{"formula": "Ba₂Ca₄SeTe₅", "sg": "C2/m, #12", "xc": "HSE", "crystallographic density Dx [g/cm^3]": 4.548, "mean NN distance [Å]": 3.177, "unit-cell edge length a [Å]": 8.028, "b-axis lattice constant [Å]": 13.89, "c [Å]": 8.024, "β angle of the conventional unit cell [°]": 109.9}
{"formula": "Ag2AlGaS4", "sg": "I-4", "case": "1 + 1 superlattice", "xc": "HSE", "crystallographic density Dx [g/cm^3]": 4.252, "unit-cell edge length a [Å]": 5.752, "avg. distance from Al to its 4 NNs [Å]": 2.260}
{"formula": "AlAu₂Ga₄InLa₂", "sg": "Pmm2, #25", "case": "2 + 2 superlattice", "xc": "r²SCAN", "crystallographic density Dx [g/cm^3]": 8.507, "mean NN distance [Å]": 2.707, "unit-cell edge length a [Å]": 4.376, "b-axis lattice constant [Å]": 4.387, "c [Å]": 22.21, "avg. distance from In to its 4 NNs [Å]": 2.719}
{"formula": "CuLaPtZn₂", "sg": "P4/nmm, #129", "xc": "r²SCAN", "crystallographic density Dx [g/cm^3]": 9.320, "mean NN distance [Å]": 2.648, "unit-cell edge length a [Å]": 4.164, "avg. distance from Cu to its 4 NNs [Å]": 2.442}
{"formula": "ScNi", "sg": "Pm-3m", "xc": "GGA-PBEsol", "crystallographic density Dx [g/cm^3]": 5.649, "mean NN distance [Å]": 2.705, "unit-cell edge length a [Å]": 3.123, "avg. distance from Ni to its 8 NNs [Å]": 2.705, "observed": "a = 3.171 Å (CsCl type)"}
{"formula": "NbVRu4Zn2", "sg": "P4/mmm", "case": "2 + 2 superlattice", "xc": "r²SCAN", "crystallographic density Dx [g/cm^3]": 10.07, "mean NN distance [Å]": 2.622, "unit-cell edge length a [Å]": 3.076, "c [Å]": 23.65, "avg. distance from V to its 8 NNs [Å]": 2.599, "avg. distance from Nb to its 8 NNs [Å]": 2.665}
{"formula": "Gd₃InO", "sg": "Pm3̄m, #221", "xc": "GGA-PBEsol", "crystallographic density Dx [g/cm^3]": 9.184, "mean NN distance [Å]": 2.586, "unit-cell edge length a [Å]": 4.776, "avg. distance from In to its 12 NNs [Å]": 3.377}
{"formula": "Bi₂NbO₈Ta", "sg": "P1̄, #2", "case": "2 + 2 superlattice", "xc": "r²SCAN", "crystallographic density Dx [g/cm^3]": 8.524, "mean NN distance [Å]": 2.003, "unit-cell edge length a [Å]": 5.273, "b-axis lattice constant [Å]": 5.652, "c [Å]": 10.78, "avg. distance from Ta to its 6 NNs [Å]": 2.013}